Computed values

Within r2SCAN+rVV10 with HSE06 band edges, P6$_3$/mcm Zr$_5$Si$_3$(0001) on an I4/mcm thallium indium diselenide (100) substrate (remark: this method failed a lab check: a barrier's change between two metals on one substrate) is found to have an n-type Schottky barrier of 0.0151 eV and a p-type Schottky barrier of 0.933 eV.